- Hf2Sb (I4/mmm), (001) surface, 18.9 Å film: HSE06 (remark: doubtful: it includes the strain energy of another functional's geometry) E$_{surf}$ 2.5 J m⁻²
- Ag$_{6}$Cu (I4/mmm, No. 139), neutral copper antisite on the silver site (site 2 of 3), 35-atom supercell, Cu-rich conditions: r2SCAN E$_{f}$ 0.5 eV
- (11-20)-oriented KTlAu$_{2}$Te$_{2}$ surface (P-3m1, No. 164), 11.6 Å thick: MS0 calculated bandgap energy 0.8 eV
- (010)-oriented Ag$_{2}$Al surface (Cm, No. 8), 7.3 Å thick: HSE06 (remark: doubtful) N(E) within ~0.2 eV of E$_{F}$ 0.240 states/eV per atom
- LaCo2B2 (I4/mmm): LDA volume 13 Å³ per atom
- ordered Ta$_{0.875}$Nb$_{0.125}$C (P2/m, No. 10), boron dopant on a carbon site (site 4 of 4), substituted fraction x = 1/16: r2SCAN N(E) within ~0.4 eV of E$_{F}$ 0.303 states/eV per atom
- 2H-NbSe2 (P63/mmc), I substituting for Se, 1 in 16: r²SCAN+D3(BJ) substitution energy -0.2 eV
- Ni$_{6}$InSn (P-6m2, No. 187), neutral carbon interstitial, 24-atom host supercell: HSE06 N(E) within ~0.4 eV of E$_{F}$ 0.372 states/eV per atom
- TlCuF$_{3}$ (I4/mcm, No. 140): r2SCAN N(E) within ~0.4 eV of E$_{F}$ 0.269 states/eV per atom
- (010)-oriented UAg$_{2}$Tl$_{2}$Se$_{4}$ surface (C2/m, No. 12), 8.3 Å thick: PBEsol E$_{surf}$ 0.5 J m⁻²
- Mg$_{3}$Zn$_{4}$Cd$_{2}$Se$_{9}$ (Cm, No. 8): PET-MAD-S 1.6 (machine-learned potential) incompressibility 53 GPa
- Ta$_{2}$NbMo$_{8}$ (C2/m, No. 12): r2SCAN E$_{form}$ -0.1 eV/atom